Crystal	Space group	System	Method	Result
monoclinic cesium bisulfate	-	-	r²SCAN	rms atomic displacement of cesium per Cartesian direction at 298 K 0.163 angstrom; rms atomic displacement of hydrogen per Cartesian direction at 298 K 0.198 angstrom; rms atomic displacement of sulfur per Cartesian direction at 298 K 0.145 angstrom; rms atomic displacement of oxygen per Cartesian direction at 298 K 0.192 angstrom
cubic MgIn$_3$	No. 221	-	r²SCAN	plasma energy ħω_p 8.7 eV; root-mean-square Fermi velocity 1.49 ×10⁶ m/s; N(E$_F$) for both spins 0.32 per eV per atom; total e–ph coupling constant 0.58; electron–phonon transport coupling constant λ$_{tr}$ 0.53; phonon energy at 50% of the integrated transport EPC strength λ$_{tr}$ 7.3 meV
L21 Ni$_2$HfGa	-	-	PBEsol + SOC	Δ$_{SC}$ 0.67 meV; spread in the pairing gap Δ 44 %; London magnetic penetration depth 64 nm; coherence length 61 nm; phonon-enhanced Sommerfeld coefficient 12 mJ/(K² mol of formula units); N(E$_F$) for both spins 0.71 per eV per atom
zinc-blende BeS	-	S 2p core electrons, reference: 2H-TaS2, in space group 194	r²SCAN	binding energy relative to the valence band maximum 160.91 eV; shift in binding energy 0.10 eV; initial-state CLS -1.10 eV; final-state contribution to the core-level shift 1.20 eV